{"compound": "orthorhombic YFe₄B₂", "space_group": "Cmmm", "method": "r2SCAN", "interband part of Im ε(ω) at a photon energy of 3 eV": 15, "interband part of Im ε(ω) at a photon energy of 5 eV": 6.7}
{"compound": "tetragonal TlCu₂Te₂", "space_group": "I4/mmm", "method": "r2SCAN", "interband part of Im ε(ω) at a photon energy of 3 eV": 18, "interband part of Im ε(ω) at a photon energy of 5 eV": 9.0}
{"compound": "tetragonal Pd₂AuZn₄", "space_group": "I4/mmm", "method": "r2SCAN", "interband part of Im ε(ω) at a photon energy of 0.5 eV": 123, "interband part of Im ε(ω) at a photon energy of 0.75 eV": 61, "interband part of Im ε(ω) at a photon energy of 1 eV": 36, "interband part of Im ε(ω) at a photon energy of 1.25 eV": 21, "interband part of Im ε(ω) at a photon energy of 1.5 eV": 17, "interband part of Im ε(ω) at a photon energy of 2 eV": 7.0}
{"compound": "Sc4Rh2CuAg", "space_group": "R-3m", "method": "r2SCAN", "interband part of Im ε(ω) at a photon energy of 0.5 eV": 90, "interband part of Im ε(ω) at a photon energy of 0.75 eV": 28, "interband part of Im ε(ω) at a photon energy of 1 eV": 15, "interband part of Im ε(ω) at a photon energy of 1.25 eV": 11, "interband part of Im ε(ω) at a photon energy of 1.5 eV": 8.3, "interband part of Im ε(ω) at a photon energy of 2 eV": 9.2}
{"compound": "rhombohedral TaV₂Mo₂", "space_group": "R3̄m", "method": "r2SCAN", "interband part of Im ε(ω) at a photon energy of 3 eV": 21, "interband part of Im ε(ω) at a photon energy of 5 eV": 17}
{"compound": "monoclinic BiAlS", "space_group": "C2/m", "method": "r2SCAN+rVV10", "interband part of Im ε(ω) at a photon energy of 0.5 eV": 0.12, "interband part of Im ε(ω) at a photon energy of 0.75 eV": 0.52, "interband part of Im ε(ω) at a photon energy of 1 eV": 1.0, "interband part of Im ε(ω) at a photon energy of 1.25 eV": 1.5, "interband part of Im ε(ω) at a photon energy of 1.5 eV": 1.1, "interband part of Im ε(ω) at a photon energy of 2 eV": 0.21}
{"compound": "Ni2PdTe2", "space_group": "C2/c", "method": "r2SCAN", "interband part of Im ε(ω) at a photon energy of 0.5 eV": 78, "interband part of Im ε(ω) at a photon energy of 0.75 eV": 36, "interband part of Im ε(ω) at a photon energy of 1 eV": 29, "interband part of Im ε(ω) at a photon energy of 1.25 eV": 28, "interband part of Im ε(ω) at a photon energy of 1.5 eV": 22, "interband part of Im ε(ω) at a photon energy of 2 eV": 14}
{"compound": "cubic AlTa₃N₄", "space_group": "Pm3̄m", "method": "r2SCAN", "interband part of Im ε(ω) at a photon energy of 3 eV": 2.1, "interband part of Im ε(ω) at a photon energy of 5 eV": 3.6}